First-principles data

We ran DFT-r2SCAN on K7La5H2O10 (P-3m1) and found that its mean atomic volume is 18.9 Å³/atom.

When intermetallic Sc2WAl3 (#212) is calculated with DFT-r2SCAN, the bulk modulus K is 101 GPa.

When the sodium tantalum niobium telluride Na2TaNbTe4 (#59) is calculated with DFT-HSE06, the computed electronic band gap is 0.85 eV.

We ran DFT-HSE06 on the lanthanum titanium oxide La2Ti3O9 (#140) and found that its computed direct gap Eg^dir is 3.93 eV and its computed band gap with SOC is 3.93 eV.

When the calcium gallium aluminum oxide Ca4Ga7AlO16 (#4) is calculated with DFT-HSE06, the computed direct gap Eg^dir is 5.02 eV and the computed band gap with SOC is 5.01 eV.

When BeGa2SiN4 (Pc) is calculated with DFT-HSE06, the computed direct gap Eg^dir is 5.02 eV.

We ran HSE06 with spin-orbit coupling on the lithium aluminum antimonide Li3AlSb2 (#64) and found that its computed electronic band gap is 1.15 eV.

When MgB10N10 (#156) is calculated with DFT-r2SCAN, the magnetization M is 0.00 Bohr magnetons per atom.

We ran DFT-r2SCAN on the (0 1 0) facet of Na2SiS3 (#36) and found that its γ_surf is 0.32 J m⁻².

When the (01-13) facet of sodium yttrium aluminum carbide NaY2Al7C7 (#164) is calculated with DFT-r2SCAN (remark: may be polar), the γ_surf is 1.74 J m⁻².

We ran DFT-HSE06 on the rubidium silver rhodium sulfide RbAgRh2S4 (#164) and found that its computed direct gap Eg^dir is 2.38 eV, its computed band gap with SOC is 2.01 eV, its crystal density is 5.42 g cm⁻³ and its energy relative to the most stable decomposition products is 16 meV/atom.

We ran r2SCAN+U on the magnesium tungsten oxide MgWO4 (#65) and found that its crystal density is 6.80 g cm⁻³ and its energy relative to the most stable decomposition products is 141 meV/atom. Experimentally, MgWO4 (P2/c) has a density of 6.89 g/cm³.

We ran DFT-r2SCAN on Hf2ZrTiWC5 (#186) and found that its magnetization M is 0.00 Bohr magnetons per atom.

When the (001) surface of La2TiIrO6 (P21/c) is calculated with DFT-r2SCAN (remark: perhaps lowered by a distortion), the γ_surf is 0.62 J m⁻².

We ran DFT-r2SCAN on CuAu5Tl3As4P2 (#11) and found that its magnetization M is 0.00 Bohr magnetons per atom.

When NbMoAs2S4 (#11) is calculated with DFT-r2SCAN, the computed electronic band gap is 0.00 eV.